Computed values

We ran r²SCAN on LiC2HO2(010) surface (P-1, #2) (9.4 Å film) and found that its electron affinity is 3.07 eV.